DFT results

Task: estimate the DFT-r2SCAN result for B2 PtAl (Pm-3m).
Answer: total magnetic moment per atom 0.0 Bohr magnetons per atom

Q: What does DFT-r2SCAN give for Fe9Lu2Tm (R-3m)?
A: The shear modulus μ is 59 GPa and the Young's modulus is 152 GPa.

Task: estimate the DFT-r2SCAN result for Al2SiO5 (Pnnm).
Answer: lattice contribution to the thermal conductivity at 300 K, maximized over direction (Boltzmann equation, r2SCAN functional) 14.84 W/(m K)

Q: What does r2SCAN+rVV10 give for SiS2 (P21/c)?
A: The shear modulus μ is 12 GPa and the Young's modulus is 30 GPa.

Q: What does DFT-r2SCAN give for an AlRb2H2F3(201) slab (Cmmm)?
A: The surface energy γ is 0.3 J/m².

Task: estimate the perturbation theory (r2SCAN) result for InBiS3 (P2_1/m).
Answer: electronic relative permittivity εel provided to AMSET 9.0

Q: What does r2SCAN+rVV10 give for RbCsO2 (P-62m)?
A: The E_f is -1.2 eV atom⁻¹.

Q: What does r2SCAN+rVV10 give for Tl3S2 (Pm)?
A: The calculated E_gap is 0.2 eV.

Q: What does DFT-r2SCAN give for an orthorhombic barium silicide(100) slab (Pnma)?
A: The surface energy γ is 0.5 J/m².

Q: What does DFT-r2SCAN give for Sc5SbTe5 (C2/m)?
A: The total magnetic moment per atom is 0.0 Bohr magnetons per atom.

Task: estimate the DFT-r2SCAN result for a Sn2GaLiSe6(11-1) slab (Cc).
Answer: surface energy γ 0.2 J/m²

Task: estimate the Boltzmann equation in r2SCAN result for BeZnTe2 (I-42d) (temperature: 300).
Answer: Tr(κL)/3 at 300 K from DFT (r2SCAN) and the Boltzmann transport equation 15.87 W/(m K), r2SCAN BTE phonon thermal conductivity κph in the direction of poorest heat conduction at 300 K 15.08 W/(m K), max/min LTC anisotropy at 300 K (DFT-r2SCAN + BTE) 1.08, average frequency-normalised phonon broadening at 300 K at the r2SCAN level 0.5 % and off-diagonal share of the lattice thermal conductivity at 300 K from r2SCAN Boltzmann transport 0.93 %

Task: estimate the PBE0 result for ZrHfSrBaO6 (F-43m).
Answer: volume 14 Å³ per atom

Task: estimate the DFT-HSE06 result for GaBa3SbO7 (I4mm).
Answer: calculated E_gap 2.9 eV

Task: estimate the r2SCAN+rVV10 result for NaSbI4 (P2/c).
Answer: bulk modulus B 12 GPa

Task: estimate the AMSET without the carriers' screening of phonons (r2SCAN's bands fitted to HSE06's, with spin-orbit coupling) result for wurtzite-stannite CZGeS (Pmn2_1).
Answer: fraction of electron scattering due to polar phonons in the pure crystal at 600 K 92 %, n-type power factor anisotropy at 600 K (AMSET, best-axis peak over worst-axis value at the same doping) 1.7, (S²σ)_max along the best-performing axis (n-type, T = 600 K, AMSET) 7.4 μW/(cm K²), electrical conductivity at an electron concentration of 10¹⁹ cm⁻³ and 600 K (AMSET) 130 S/cm and μe (n = 10¹⁹ cm⁻³, 600 K, AMSET) 81 cm²/(V s)

Q: What does DFT-r2SCAN give for W2ScCsO8 (P-3m1)?
A: The E_f is -2.7 eV atom⁻¹.

Q: What does r2SCAN, from the optical spectrum give for GaCaGe (P6_3/mmc)?
A: The Drude plasma frequency is 2.24 eV.

Task: estimate the r2SCAN0, of the electrons alone, at long wavelengths result for Ba2O5Se (C2/m).
Answer: birefringence 0.032 and index of refraction (n) 1.679

Q: What does DFT-r2SCAN give for Zr4HfN (C2/c)?
A: The r2SCAN superconducting coherence length in the clean limit is 1458 nm, the defect-free London length λL with the r2SCAN functional is 105 nm, the r2SCAN product λ⟨ω²⟩ of EPC constant and mean square phonon frequency is 160 meV² and the logarithmic average phonon frequency ω_log is 15.7 meV.

Q: What does DFT-r2SCAN give for Ti4SiN3 (P63/mmc)?
A: The shear modulus μ is 151 GPa and the Young's modulus is 371 GPa.

Task: estimate the r2SCAN with independent particles and r2SCANh's gap, where absorption reaches 1 per μm result for AsSe2 (C2) (gap: own, wavelength: 589, thickness: 500) (remark: by direct transitions alone, 0.26 eV above the indirect gap).
Answer: optical absorption edge taken at α = 1 μm⁻¹ 2.30 eV

Task: estimate the vdW-DF3-opt2 result for CdAgCs2 (R3m).
Answer: volume 51 Å³ per atom

Q: What does DFT-r2SCAN give for GaPdCa (Pnma) (spin-orbit: if heavy)?
A: The lowest principal value of ρe-ph at 300 K from r2SCAN with any correction for spin-orbit interaction is 22.28 micro-ohm cm, the resistivity anisotropy ρ_max/ρ_min (r2SCAN, with any spin-orbit correction) is 1.76, the Ziman resistivity ρe-ph at T = 77 K (r²SCAN plus SOC correction, if any) is 5.96 micro-ohm cm, the temperature coefficient of the phonon-limited resistivity at 300 K (r2SCAN, with any spin-orbit correction) is 0.348 % per K, the electron transport relaxation time τtr at 300 K (Drude model, r2SCAN, incl. any SOC correction) is 9.4 fs and the Drude plasma frequency calculated with r2SCAN is 4.14 eV.

Q: What does DFT-r2SCAN give for Ti2ZrSb (Cmcm)?
A: The volume is 20 Å³ per atom.

Q: What does r2SCAN+U give for a CrErTeO6(10-12) slab (P-31c) (remark: 4f levels left out)?
A: The ionization potential is 5.4 eV.

Task: estimate the r2SCAN+rVV10 result for Y2BiSe (R-3m).
Answer: total magnetic moment per atom 0.0 Bohr magnetons per atom

Q: What does r2SCAN+rVV10, for the best-conducting or the mean polarisation give for Bi4Hg3Sb2 (P-1)?
A: The lowest plasmon energy ħω_p (highest-conductivity or averaged polarization) is 11.78 eV.

Q: What does DFT-r2SCAN give for LaCu3Si2 (C2/m)?
A: The shear modulus μ is 55 GPa and the Young's modulus is 142 GPa.

Task: estimate the DFT-PBEsol result for a ZnSc4(110) slab (I4/mmm).
Answer: electron work function 3.2 eV

Task: estimate the DFT-HSE06 result for calcium magnesium dioxide (P-4m2).
Answer: volume 15 Å³ per atom

Q: What does DFT-r2SCAN give for the (112) surface of KGa3 (I-4m2)?
A: The surface energy γ is 0.6 J/m².